Simulation summary

Task: estimate the MACE-MPA-0 (machine-learned potential) result for LiScNiSi in F-43m.
Answer: lowest optical phonon frequency at Γ (imaginary shown as negative) 192.6 cm^-1

Task: estimate the MACE-MPA-0 (machine-learned potential) result for Si2ZrGeO8 in I-42m.
Answer: lowest optical phonon frequency at Γ (imaginary shown as negative) 68.19 cm^-1

Q: What does DFT-LDA give for Fe2ReSi3 in Cmmm?
A: The lowest optical phonon frequency at Γ (imaginary shown as negative) is 99.07 cm^-1.

Q: What does rigid-ion Morse (force field) give for Sc2MgSiO6 in P-6m2?
A: The lowest optical phonon frequency at Γ (imaginary shown as negative) is -69.66 cm^-1.